{"compound": "4H-SiC", "system": "vanadium replacing silicon paired with a fluorine interstitial defect, 4H polytype, charge +1, spin 1/2, on the quasi-cubic site of Si, about C1 symmetry, nucleus: C with 3 Si at 1.87 to 1.88 Å and 1 V at 1.91 Å, 1.91 Å from the atom with the most spin", "method": "PBEsol on HSE06 geometries", "carbon-13 contact hyperfine coupling [MHz]": -10.3, "axial component b of the carbon-13 hyperfine tensor (A∥ = a + 2b) [MHz]": -0.87, "Voronoi spin population of the atom [electrons]": -0.019}
{"compound": "cubic diamond (C)", "system": "B_C-Mg_C complex, charge +1, spin 1, about C3v symmetry, nucleus: C with 4 C at 1.53 to 1.54 Å, 3.74 Å from the atom with the most spin, mean of 6 alike", "method": "DD-PBE0 on HSE06 geometries", "carbon-13 contact hyperfine coupling [MHz]": 2.24, "axial component b of the carbon-13 hyperfine tensor (A∥ = a + 2b) [MHz]": 0.76, "Voronoi spin population of the atom [electrons]": 0.009}